According to DFT-PBEsol, Zr substituting for V in VIr3 (space group Pm-3m) (25% Zr) has a density of states within about 0.4 eV of the Fermi energy of 0.568 states/eV per atom. According to GFN1-xTB (tight binding), an indium atom occupying a molybdenum lattice site in hexagonal NbMoS2Se2 (space group P-6m2) (1 in 4) (remark: doubtful: it relaxed to a cell whose proportions differ from the given one's by over 8%) has a density of states within about 0.4 eV of the Fermi energy of 0.867 states/eV per atom. According to DFT-PBEsol, a gallium atom occupying an aluminum lattice site in hexagonal Sc4AlN3 (space group P63/mmc) (25% Ga) has a density of states within about 0.4 eV of the Fermi energy of 0.272 states/eV per atom. According to DFT-PBEsol, a neutral aluminum vacancy defect (next to 9 Al and 2 Co) in orthorhombic FeCoAl12 (space group Amm2) (28-atom cell) has a density of states within about 0.4 eV of the Fermi energy of 0.340 states/eV per atom. According to DFT-r2SCAN, a sodium atom occupying a calcium lattice site in 6R-calcium disilicide (1 in 8) has a density of states within about 0.4 eV of the Fermi energy of 0.119 states/eV per atom. According to DFT-r2SCAN, Ba substituting for Sr in Sr2Pd6BSi (space group R-3m) (1 in 8) has a density of states within about 0.4 eV of the Fermi energy of 0.396 states/eV per atom. At the DFT-r2SCAN level, a silicon atom occupying a carbon lattice site (site 3 of 3) in triclinic Cu2C3S3 (space group P-1) (16.7% Si) shows a density of states within about 0.4 eV of the Fermi energy of 0.244 states/eV per atom. According to HSE12s+SOC, rhombohedral Ta7Nb7V7C12P2 (space group R3) (far pair) has a density of states within about 0.4 eV of the Fermi energy of 0.380 states/eV per atom. At the DFT-PBEsol level, a scandium atom occupying a vanadium lattice site (3-fold site) in hexagonal Ba3V2O3S4 (space group P63) (1 in 4) shows a density of states within about 0.4 eV of the Fermi energy of 0.201 states/eV per atom, a spin polarisation near the Fermi level of 68.50 %, a M_tot per cell of 1.663 μ_B and a maximum site-projected spin moment of 0.857 μ_B. At the DFT (LDA) level, triclinic Hf3Ta3NbC7 (space group P1) shows a density of states within about 0.4 eV of the Fermi energy of 0.278 states/eV per atom. According to rev-vdW-DF2, LaRhSi3 (space group I4mm) has a density of states within about 0.4 eV of the Fermi energy of 0.336 states/eV per atom. According to rVV10, monoclinic ZrSn2SSe5 (space group Cm) has a density of states within about 0.4 eV of the Fermi energy of 0.247 states/eV per atom.